Q: What does DFT (r2SCAN) give for CdBi2 (P-3m1)?
A: The volume per atom is 31.4 Å³/atom.

Q: What does DFT (PBEsol) give for Ir2AgRu4 (Imm2) (under an applied pressure of 2 GPa)?
A: The volume per atom is 13.9 Å³/atom.